Calculated properties

HF-mediated Si–O bond scission in aqueous SiF₃-OSn(OH)₃ (a molecular model of tin silicate), with 3 extra explicit water molecules and 1 M etchant, via an associative route; PBE0-D3(BJ)/SMD//B3LYP-D4 (remark: this method missed its lab check; includes the metal's uptake of water; the metal may hold too few waters; forms with a further bridge, which can be much lower, were left out); Gibbs energy of the third intermediate relative to the separated reactants (adduct, 25 °C) -35.9 kJ/mol; Gibbs energy of the fourth transition state relative to the separated reactants (Si-O breaks and H transfer, 25 °C) -8.4 kJ/mol; Gibbs energy of the product complex relative to the separated reactants (25 °C) -33.1 kJ/mol
the aqueous cleavage of the Si-N bond of Si(NHSiH3)2(OH)-NHSiH3 (a cluster model of silicon nitride) by water (helped by H2SO4), 3 further explicit waters, etchant at 1 mol/L, its parts already together, associative path; ωB97M-V/SMD//B3LYP-D4 (remark: this method missed its lab check); Gibbs energy of the third intermediate relative to the separated reactants (adduct, 25 °C) -6.1 kJ/mol
the aqueous cleavage of the Si-C bond of Si(OH)F2-CH3 (a cluster model of a low-k organosilicate) by F⁻ with NH4⁺, 3 further explicit waters, etchant at 1 mol/L, its parts already together, associative path; ωB97M-V/C-PCM//B3LYP-D4 (remark: this method missed its lab check); Gibbs energy of the third intermediate relative to the separated reactants (adduct, 25 °C) 52.4 kJ/mol; Gibbs energy of the fourth transition state relative to the separated reactants (Si-C breaks and H transfer, 25 °C) 149.3 kJ/mol; Gibbs energy of the product complex relative to the separated reactants (25 °C) -101.6 kJ/mol
HO₂⁻ attack on the Ti-N bond of TiF₃-NHTi(OH)₃ in water, with the O-O bond of HO₂⁻ kept intact (cluster model of an oxidised Ti nitride surface), plus 3 explicit H2O, etchant conc. 1 M, route beginning with attachment of the incoming group to the metal; ωB97M-V/C-PCM//B3LYP-D4 (remark: this method missed its lab check; includes the metal's uptake of water; the metal may hold too few waters; forms with a further bridge, which can be much lower, were left out); Gibbs energy of the third intermediate relative to the separated reactants (with the bond whole and a new group other than water on the metal, 25 °C) -178.4 kJ/mol; Gibbs energy of the fourth transition state relative to the separated reactants (Ti-N breaks, 25 °C) -160.8 kJ/mol; Gibbs energy of the product complex relative to the separated reactants (25 °C) -237.7 kJ/mol
Si–N bond cleavage in Si(NHSiH₃)₂(NH₂)-NHSiH₃ (a silicon nitride cluster model) by HF₂⁻ with NH₄⁺ in aqueous solution, 3 extra explicit H2O, [preassociated etchant] = 1 M, associative mechanism; r²SCAN-D4/SMD//B3LYP-D4 (remark: this method missed its lab check); Gibbs energy of the third intermediate relative to the separated reactants (adduct, 25 °C) -9.2 kJ/mol; Gibbs energy of the fourth transition state relative to the separated reactants (Si-N breaks, 25 °C) 3.0 kJ/mol; Gibbs energy of the product complex relative to the separated reactants (25 °C) -51.1 kJ/mol
aqueous reaction of NH₃ with Si(NHSiH₃)₃–NH₂ (a molecular model of silicon nitride) to cleave the Si–N linkage, with 3 extra explicit water molecules and 1 M etchant, via an associative route; ωB97M-V/C-PCM//B3LYP-D4 (remark: this method missed its lab check); Gibbs energy of the third intermediate relative to the separated reactants (adduct, 25 °C) 72.7 kJ/mol; Gibbs energy of the fourth transition state relative to the separated reactants (Si-N breaks, 25 °C) 73.6 kJ/mol; Gibbs energy of the product complex relative to the separated reactants (25 °C) 10.4 kJ/mol
the aqueous cleavage of the Zr-O bond of Zr(OH)3-OZr(OH)3 (a cluster model of ZrO2) by HF2⁻, 1 further explicit water, etchant at 1 mol/L, a path on which the metal first binds the new group; ωB97M-V/SMD//B3LYP-D4 (remark: this method missed its lab check; includes the metal's uptake of water; the metal may hold too few waters; with so few waters the separated reactants lie too high, so the etchant seems too reactive; forms with a further bridge, which can be much lower, were left out); Gibbs energy of the third intermediate relative to the separated reactants (with the bond whole and a new group other than water on the metal, 25 °C) -123.9 kJ/mol; Gibbs energy of the product complex relative to the separated reactants (25 °C) -72.9 kJ/mol